Calculated properties

With r2SCAN meta-GGA, we obtain for the neutral oxygen vacancy in Fe<sub>2</sub>WO<sub>6</sub> (space group Pbcn) a vacancy-induced change in total magnetic moment of 0.25 μB.
With r2SCAN+U, we obtain for the neutral oxygen vacancy in orthorhombic thulium orthochromite (remark: 4f moments left out) a vacancy-induced change in total magnetic moment of 0.00 μB.
Calculations on a neutral Se vacancy in CuZn2InSe4 (space group I-42m) with HSE06 hybrid DFT yield a vacancy-induced change in total magnetic moment of 0.00 μB.
Calculations on the neutral bismuth vacancy in YBi<sub>4</sub>Te<sub>7</sub> (space group P-3m1) with r2SCAN+rVV10 yield a vacancy-induced change in total magnetic moment of 0.00 μB.
Calculations on a neutral Fe vacancy in Nb6FeRh (space group Pm-3) with r2SCAN+rVV10 yield a vacancy-induced change in total magnetic moment of 1.58 μB.
With r2SCAN+U, we obtain for the neutral vanadium vacancy in Ti<sub>2</sub>VO<sub>5</sub> (space group C2/c) a vacancy-induced change in total magnetic moment of 3 μB.
Calculations on the neutral lanthanum vacancy in La<sub>2</sub>Pt<sub>4</sub>AlSi<sub>3</sub> (space group P-4m2) with r2SCAN meta-GGA yield a vacancy-induced change in total magnetic moment of 0.00 μB.
Calculations on the neutral nitrogen vacancy in ZrMoN<sub>2</sub> (space group Pnma) with r2SCAN meta-GGA yield a vacancy-induced change in total magnetic moment of 0.00 μB.